PtPdAl2 (Fm-3m)
functional: hybrid DFT (HSE06)
calculated energy band gap: 0.00 eV

tetragonal PdSn$_2$ (I4/mcm)
functional: WC
calculated energy band gap: 0.00 eV
experiment: PdSn2 (phase not stated): band gap = 0 eV (a metal, no gap)

orthorhombic CsBi$_2$F$_7$ (Cmmm)
functional: hybrid DFT (HSE06)
calculated energy band gap: 4.88 eV

cubic indium monophosphide (F$\bar{4}$3m)
functional: TPSS
calculated energy band gap: 0.60 eV
experiment: band gap = 1.34 eV (zincblende, 300 K, direct)